Within PBEsol, ZrNb2Si2 [P4/mbm] is found to have a mean atomic volume of 16 Å³/atom. Within r²SCAN, Al2Ga2P3As [P3m1] is found to have a ΔHf of -0.6 eV atom⁻¹. Within PET-OMat-S (machine-learned potential), Nb2CuRh [C2/m] is found to have a G_VRH of 48.44 GPa, an aggregate Young's modulus Y (VRH) of 133.9 GPa, a frequency of the highest optical mode at Γ in the computed cell of 261.4 cm-1, a ΔH_mix relative to NbRh (P2/m) and NbCu (P2/m) of -24.81 meV/atom, a Voigt-Reuss-Hill Poisson ratio ν_VRH of 0.382 and a polycrystalline longitudinal sound velocity of 5.194 km/s. Within AM05, Ba2Ca2BiTe2Br [I4/mmm] is found to have a ΔHf of -1.5 eV atom⁻¹. Within r²SCAN, CuScSi2O6 [R32] is found to have an electron band mass of 0.89 m_0. Within HSE06, InGa3NP2As [Pmm2] is found to have a ΔHf of -0.3 eV atom⁻¹. Ba2CuO2I [R-3m] was studied in PBEsol, where its calculated energy band gap equals 2.2 eV. YBiO3 [R-3] (at a pressure of 2 GPa) was studied in r²SCAN, where its lowest q = 0 optical phonon frequency ν_opt (minus sign if imaginary) equals 112.1 cm-1, its mean electronic dielectric constant ε∞ equals 4.992, its directionally averaged long-wavelength refractive index equals 2.234 and its refractive index difference ne − no equals -0.069. Rb2HOBr [P2_1/m] (-1% uniaxial deformation along [001]) was studied in HSE06, where its calculated energy band gap equals 5.0 eV. Within GFN1-xTB (tight binding), WMoS4 [P-6m2] (-3% uniaxial deformation along [11-20]) (remark: doubtful: it relaxed to a cell whose proportions differ from the given one's by over 8%) is found to have a mean atomic volume of 17 Å³/atom. Ta3Mo [Immm] was studied in HSE06, where its ΔHf equals -0.1 eV atom⁻¹. Within PBEsol, Mg3Zn2Se2Te3 [R3m] (remark: without LO-TO splitting) is found to have an ω_max(Γ) of 317 cm-1. Within HSEsol, BaInGa2Ge [Imm2] is found to have a mean atomic volume of 24 Å³/atom. Within PBEsol, PtZnSi4N4 [P42/mcm] is found to have a lowest q = 0 optical phonon frequency ν_opt (minus sign if imaginary) of -28.37 cm-1, a mean electronic dielectric constant ε∞ of 4.848 and a directionally averaged long-wavelength refractive index of 2.202. MgMnCr4Se8 [F-43m] was studied in PBEsol+DMFT, where its calculated energy band gap equals 1.1 eV. Cs2AgBiCl6 double perovskite [Fm-3m] (-1.6% biaxial strain in the (001) plane) was studied in r²SCAN, where its D_calc equals 4.254 g/cm³, its average nearest-neighbor distance ⟨dNN⟩ equals 2.880 Å, its distance from cesium to the closest atom in its first coordination shell equals 3.763 Å, its longest Cs bond length in the first coordination shell equals 3.820 Å and its strain perpendicular to the (001) plane equals 1.389 %.